- Ce-Ni-Sn compound CeNiSn [P63/mmc, no. 194], at a pressure of 1.5 GPa: r2SCAN meta-GGA change in volume -1.787 %
- zirconium oxide [P42/nmc, no. 137], at a pressure of 5 GPa: DFT (PBEsol) change in volume -2.461 %
- ordered Ni2Ge0.5Si0.5 [P-6m2, no. 187], at a pressure of 9 GPa: DFT (PBE) change in volume -4.239 %
- copper bismuth sulfide CuBiS2 [P3m1, no. 156], at a pressure of 2 GPa: DFT (PBEsol) change in volume -3.228 %
- lead hafnium titanium oxide Pb2HfTiO6 [P4/mmm, no. 123], at a pressure of 10 GPa: DFT (PBEsol) change in volume -4.777 %
- copper cadmium arsenide CuCd4As3 [P-6m2, no. 187], at a pressure of 0.5 GPa: DFT (PBEsol) change in volume -0.956 %
- titanium molybdenum nitride Ti2MoN3 [P-3m1, no. 164], at a pressure of 3 GPa: DFT (PBEsol) change in volume -0.906 %
- 4H-carborundum, at a pressure of 3 GPa: DFT (PBEsol) change in volume -1.305 %
- lutetium indium gallium selenide Lu2InGaSe6 [P-6m2, no. 187], at a pressure of 1.5 GPa: DFT (PBEsol) change in volume -2.229 %
- rutile-type calcium dichloride, at a pressure of 3 GPa: r2SCAN meta-GGA change in volume -6.832 %
- tantalum(V) oxide [I4/mmm, no. 139], at a pressure of 1.5 GPa: DFT (PBE) change in volume -1.051 %
- YNbO4 [I-4m2], at 8 GPa: DFT (PBEsol) change in volume -4.449 %